Computed values

1. γ′-gallium selenide, (0001) in-plane biaxial strain of -4.5%, no out-of-plane cell relaxation: rev-vdW-DF2 total energy per atom referenced to zero strain 41.18 meV per atom, direction-averaged in-plane stress σip (positive for tension) -6.159 GPa
2. hexagonal WSi2 (P6222), +1% biaxial strain in the (10-10) plane: DFT-PBEsol total energy per atom referenced to zero strain 4.348 meV per atom, direction-averaged in-plane stress σip (positive for tension) 5.151 GPa
3. lithium tetraiodoaluminate (LiAlI4) (I-4), under biaxial strain of -0.5% in the (100) plane: TM (remark: doubtful: the cell may not be fully relaxed) total energy per atom referenced to zero strain -0.932 meV per atom, direction-averaged in-plane stress σip (positive for tension) -0.088 GPa
4. hexagonal Al4SiC4, uniaxially strained by +1% along [1-100]: AM05 total energy per atom referenced to zero strain 1.081 meV per atom, longitudinal stress in uniaxial tension (+) or compression (−) 3.122 GPa
5. beta-HgS (F-43m), +2% biaxial strain in the (001) plane: DFT-r2SCAN total energy per atom referenced to zero strain 2.294 meV per atom, direction-averaged in-plane stress σip (positive for tension) 0.719 GPa
6. KGeO6I (P312), -1.2% uniaxial strain along [1-100]: DFT-r2SCAN total energy per atom referenced to zero strain 1.048 meV per atom, longitudinal stress in uniaxial tension (+) or compression (−) -1.893 GPa
7. CdSiP2 (I-42d), -1% biaxial strain in the (100) plane: SevenNet-l3i5 (machine-learned potential) total energy per atom referenced to zero strain 1.142 meV per atom, direction-averaged in-plane stress σip (positive for tension) -0.852 GPa
8. zirconium trisulfide (ZrS3) (P21/m), uniaxially strained by +1.5% along [100]: rev-vdW-DF2 total energy per atom referenced to zero strain 1.405 meV per atom, longitudinal stress in uniaxial tension (+) or compression (−) 1.421 GPa
9. AgZn2GaSe4 (I-42m), +2.4% uniaxial strain along [110]: DFT-PBEsol total energy per atom referenced to zero strain 2.727 meV per atom, longitudinal stress in uniaxial tension (+) or compression (−) 1.560 GPa
10. B3N2P (I-4m2), under biaxial strain of -0.75% in the (110) plane: GFN1-xTB (tight binding) total energy per atom referenced to zero strain 1.619 meV per atom, direction-averaged in-plane stress σip (positive for tension) -4.476 GPa
11. ZrSi2C3 (Imm2), -2.4% biaxial strain in the (100) plane: DFT-r2SCAN total energy per atom referenced to zero strain 21.45 meV per atom, direction-averaged in-plane stress σip (positive for tension) -12.05 GPa
12. Ba3CaTe4 (Cmmm), -2% biaxial strain in the (001) plane: DFT-r2SCAN total energy per atom referenced to zero strain 6.667 meV per atom, direction-averaged in-plane stress σip (positive for tension) -1.335 GPa
13. Pd (Fm-3m), +1.2% uniaxial strain along [110]: MACE-MPA-0 (machine-learned potential) total energy per atom referenced to zero strain 0.813 meV per atom, longitudinal stress in uniaxial tension (+) or compression (−) 1.341 GPa
14. rock-salt PbSe (Fm-3m), +3% shear strain between [110] and [001]: DFT-PBEsol total energy per atom referenced to zero strain 1.353 meV per atom, shearing stress (τ) 0.469 GPa
15. HfSn3SSe7 (P3m1), under biaxial strain of -1.2% in the (0001) plane: rVV10 total energy per atom referenced to zero strain 2.757 meV per atom, direction-averaged in-plane stress σip (positive for tension) -1.425 GPa
16. ilmenite NiTiO3 (R-3), +4.5% uniaxial strain along [1-100], other dimensions held: rigid-ion Morse (force field) (remark: not the ground state) total energy per atom referenced to zero strain 20.01 meV per atom, longitudinal stress in uniaxial tension (+) or compression (−) 12.98 GPa
17. Ag2B2SeTe3 (C2), +3% biaxial strain in the (001) plane, other dimensions held: DFT-r2SCAN total energy per atom referenced to zero strain 16.59 meV per atom, direction-averaged in-plane stress σip (positive for tension) 3.683 GPa
18. BeCu2BrCl3 (Cm), -1.6% biaxial strain in the (010) plane: DFT-r2SCAN total energy per atom referenced to zero strain 1.735 meV per atom, direction-averaged in-plane stress σip (positive for tension) -0.833 GPa
19. InAl2P2As (I-4m2), uniaxially strained by -2.4% along [110]: DFT-r2SCAN total energy per atom referenced to zero strain 3.142 meV per atom, longitudinal stress in uniaxial tension (+) or compression (−) -1.769 GPa
20. Cu3Au-type HfPt3, (001) in-plane biaxial strain of -2.25%, no out-of-plane cell relaxation: SevenNet-0 (machine-learned potential) total energy per atom referenced to zero strain 27.61 meV per atom, direction-averaged in-plane stress σip (positive for tension) -12.82 GPa
21. barium hexafluoroplumbate (BaPbF6) (R-3), under +4.5% shear between [1-100] and [0001]: DFT-r2SCAN total energy per atom referenced to zero strain 1.493 meV per atom, shearing stress (τ) 0.714 GPa
22. Ag2O3 (Fdd2), -3% biaxial strain in the (100) plane: MACE-MPA-0 (machine-learned potential) total energy per atom referenced to zero strain 8.023 meV per atom, direction-averaged in-plane stress σip (positive for tension) -3.345 GPa
23. rutile tin dioxide (P42/mnm), under biaxial strain of +2.4% in the (110) plane: PET-OMat-S (machine-learned potential) total energy per atom referenced to zero strain 19.37 meV per atom, direction-averaged in-plane stress σip (positive for tension) 9.714 GPa
24. In2Al3P4Sb (R3m), under biaxial strain of -1% in the (11-20) plane: DFT (LDA) total energy per atom referenced to zero strain 2.151 meV per atom, direction-averaged in-plane stress σip (positive for tension) -1.463 GPa